DFT results

crystal	functional	second-order elastic constant C44 [GPa]	second-order elastic constant C55 [GPa]	second-order elastic constant C66 [GPa]	second-order elastic constant C14 [GPa]	second-order elastic constant C15 [GPa]	second-order elastic constant C16 [GPa]
ulexite (NaCaB5O6(OH)6·5H2O)	r2SCAN+rVV10	19.3	14.5	13.7	1.0	0.8	2.9